Computed values

Task: estimate the r²SCAN result for Pd8CuGe2 (space group Immm, no. 71).
Answer: modulus of rigidity (G) 46 GPa and E-modulus 127 GPa

Q: What does r2SCAN+rVV10 give for wurtzite-stannite Cu2HgSiS4?
A: The modulus of rigidity (G) is 30 GPa and the E-modulus is 80 GPa.

Q: What does r2SCAN+rVV10 give for Bi2Te3-type In2Te3?
A: The modulus of rigidity (G) is 17 GPa and the E-modulus is 43 GPa.

Task: estimate the r2SCAN+rVV10 result for AgCu2SbS4 (space group I-4, no. 82).
Answer: modulus of rigidity (G) 22 GPa and E-modulus 59 GPa

Task: estimate the r²SCAN result for Li8As2Te (space group R-3m).
Answer: modulus of rigidity (G) 28 GPa and E-modulus 65 GPa

Q: What does r²SCAN give for B19 WIr (space group Pmma)?
A: The modulus of rigidity (G) is 197 GPa and the E-modulus is 499 GPa.

Task: estimate the r2SCAN+rVV10 result for HgSi8S (space group R3m, no. 160).
Answer: modulus of rigidity (G) 54 GPa and E-modulus 136 GPa

Task: estimate the r²SCAN result for Zr6IrSb2 (space group P-62m, no. 189).
Answer: modulus of rigidity (G) 68 GPa and E-modulus 173 GPa

Q: What does r2SCAN+rVV10 give for CuHgSeI (space group Pbam, no. 55)?
A: The modulus of rigidity (G) is 13 GPa and the E-modulus is 34 GPa.

Q: What does r²SCAN give for Hf2Nb2C3 (space group R-3m, no. 166)?
A: The modulus of rigidity (G) is 152 GPa and the E-modulus is 376 GPa.

Task: estimate the r²SCAN result for Cu2MgIn2S5 (space group Cm).
Answer: modulus of rigidity (G) 25 GPa and E-modulus 67 GPa

Q: What does DFT-LDA give for Ba2CuGa (space group R3m, no. 160)?
A: The modulus of rigidity (G) is 6 GPa and the E-modulus is 16 GPa.

Task: estimate the r²SCAN result for KLa2NbO6 (space group C2/m).
Answer: modulus of rigidity (G) 47 GPa and E-modulus 122 GPa

Q: What does r²SCAN give for HfPtAu (space group P4/nmm)?
A: The modulus of rigidity (G) is 72 GPa and the E-modulus is 192 GPa.

Q: What does r²SCAN give for La2RuAu (space group Amm2)?
A: The modulus of rigidity (G) is 21 GPa and the E-modulus is 58 GPa.

Task: estimate the r²SCAN result for V7Mo (space group R-3m, no. 166).
Answer: modulus of rigidity (G) 30 GPa and E-modulus 85 GPa

Task: estimate the r²SCAN result for BaSrZrNbO6 (space group P4mm, no. 99).
Answer: modulus of rigidity (G) 93 GPa and E-modulus 236 GPa

Q: What does r²SCAN give for Cu2ZnSiTe2S2 (space group P1, no. 1)?
A: The modulus of rigidity (G) is 33 GPa and the E-modulus is 84 GPa.

Q: What does r2SCAN+U give for MgCoO2 (space group P4/mmm)?
A: The modulus of rigidity (G) is 107 GPa and the E-modulus is 267 GPa.

Task: estimate the r²SCAN result for CaLu2O4 (space group Cmcm, no. 63).
Answer: modulus of rigidity (G) 70 GPa and E-modulus 180 GPa

Task: estimate the r²SCAN result for In2SbTe (space group P4/mmm).
Answer: modulus of rigidity (G) 28 GPa and E-modulus 71 GPa

Task: estimate the r²SCAN result for NdCu2Ge2 (space group I4/mmm).
Answer: modulus of rigidity (G) 62 GPa and E-modulus 156 GPa

Task: estimate the r²SCAN result for La3BiO6 (space group C2/m, no. 12).
Answer: modulus of rigidity (G) 39 GPa and E-modulus 104 GPa

Task: estimate the r2SCAN+rVV10 result for Bi3Sb2Te2 (space group C2/m, no. 12).
Answer: modulus of rigidity (G) 13 GPa and E-modulus 34 GPa